Simulation summary

At the r2SCAN level, CsGaGeSeS₃ (space group P1, No. 1) shows a formation energy of -0.81 eV per atom.